{"formula": "trigonal CrGdTeO6", "sg": "P-31c, #163", "xc": "r2SCAN+U", "formation enthalpy [eV per atom]": -2.38}